Calculated properties

r2SCAN run on InGaZnO4 (amorphous, low density, 5.53 g/cm³), O atom (bonded to 1 In and 3 Zn; 3.32 Å from the defect) at interstitial H (charge +1; as a hydroxyl; nearest metals In at 2.6 Å, In at 2.6 Å, Zn at 2.8 Å, Ga at 3.0 Å and Ga at 3.0 Å) (remark: not checked against measurements; a learned potential made the glass; without the cell's charged background, about 0.2 eV higher per unit of positive charge; with the core hole its sign may differ) finished: initial-state chemical shift of the O 1s binding energy from its mean in the defect-free film = 0.22 eV, initial-state O 1s core-level binding energy shift relative to the same atom in the defect-free structure = 0.11 eV